According to MACE-MPA-0 (machine-learned potential), ZrTi$_{2}$MoZn$_{2}$ [Cmmm, orthorhombic] (ε_[001] = +1.5%, uniaxial) has a total energy per atom referenced to zero strain of 1.387 meV per atom and a uniaxial stress (+ tensile, − compressive) of 1.775 GPa. According to HSE06+D3(BJ), C2H6Zn [P21/c] has an electron band mass of 0.60 m_e. According to LDA, Ga$_{4}$Bi$_{3}$N [Pm-3m, cubic] has an average volume per atom of 21.8 Å³/atom. At the HSE06 level, Mg$_{8}$S$_{3}$Se$_{4}$Te [P4/mmm, tetragonal] shows a computed E$_{g}$^dir of 2.591 eV. At the PBE0 level, PbZn$_{4}$Te$_{5}$ [I-4m2, tetragonal] shows a computed E$_{g}$^dir of 2.496 eV. At the r2SCAN+D3(BJ) level, SnH$_{2}$F$_{2}$ [C2/c, monoclinic] (remark: doubtful) shows an electron band mass of 0.88 m_e. At the CHGNet 0.3.0 (machine-learned potential) level, L12 TiCo$_{3}$ [Pm-3m, cubic] (ε_[111] = +2.4%, uniaxial) shows a total energy per atom referenced to zero strain of 3.074 meV per atom and a uniaxial stress (+ tensile, − compressive) of 3.748 GPa. According to PBEsol, CrRhGa [P3m1, trigonal] (remark: doubtful) has an average volume per atom of 13.1 Å³/atom. At the HSE06 level, Nb$_{2}$AlW$_{12}$ [I4/m, tetragonal] (shear strain of +3% between the [110] and [001] directions) shows a computed electronic band gap of 0.00 eV. According to PBEsol, Pb$_{2}$VO$_{4}$ [I4/mmm, tetragonal] has a lowest optical phonon frequency at Γ (imaginary shown as negative) of -44.77 cm^-1. At the PBEsol level, zinc oxide ((10-10) biaxial strain, ε$_{∥}$ = +2.4%, ε$_{⊥}$ = 0) shows an electron band mass of 0.12 m_e. In experiments on unstrained ZnO (wurtzite, P63mc), the electron mass is 0.28 m_e (isotropic). At the rMS-RPBEl level, FeGaIn [Pmmm, orthorhombic] shows a net magnetic moment μ of 0.49 μB/atom. At the PET-OMAD-S (machine-learned potential) level, 1T-platinum diselenide (remark: doubtful: it includes the strain energy of another functional's geometry) shows a total energy with respect to the P21/c structure of -124.9 meV per atom. According to r2SCAN+SOC, HfTiTa$_{2}$Si$_{4}$ [Pmmm, orthorhombic] has an enthalpy of formation of -0.35 eV atom⁻¹. According to r2SCAN, LiHg2TlS4 [I-42m] has an elastic constant C$_{13}$ of 40.28 GPa, an elastic constant C$_{33}$ of 57.72 GPa, an elastic constant C$_{44}$ of 22.48 GPa, a Hill-averaged Poisson ratio of 0.356, a longitudinal acoustic velocity (polycrystalline average) of 3.228 km s⁻¹ and a polycrystalline transverse sound velocity of 1.525 km s⁻¹. At the PBEsol level, ZnGa2Po4 [Ama2] shows a density of 7.632 g/cm^3, an average nearest-neighbour interatomic distance of 2.720 Å, an a of 8.655 Å, a lattice parameter b of 8.611 Å and a unit-cell edge length c of 12.15 Å. According to r2SCAN+D3(BJ), C18H12N2O2 [P-1] has an enthalpy of formation of -0.15 eV atom⁻¹. At the PBEsol level, CePt [Pm-3m, cubic] shows an enthalpy of formation of -0.84 eV atom⁻¹. As measured, CePt (Cmcm) has a formation enthalpy of -207.6 kJ/mol, or -1.076 eV/atom (298 K, high temperature calorimetry). According to SevenNet-0+D3(BJ) (machine-learned potential), Al$_{3}$InP$_{4}$S$_{12}$Se$_{4}$ [P1, triclinic] has an average volume per atom of 22.5 Å³/atom. According to PBEsol, Nb$_{2}$Fe$_{3}$Co [P6$_{3}$/mmc, hexagonal] (under an applied pressure of 8 GPa) has a volumetric strain of -3.017 %. According to EAM (force field), FePtNi$_{4}$ [C2/m, monoclinic] has an average volume per atom of 11.3 Å³/atom. According to PET-OMat-S (machine-learned potential), GaVO4 [Cmmm] (remark: without LO-TO splitting) has a maximum zone-center phonon frequency (no LO-TO splitting) of 767 cm^-1. According to r2SCAN, Sc$_{3}$FeO$_{6}$ [R-3, rhombohedral] (remark: not the ground state) has a net magnetic moment μ of 0.50 μB/atom. According to HSE12s, Ti$_{2}$RuNiBi$_{2}$ [I-42d, tetragonal] has a computed electronic band gap of 0.47 eV.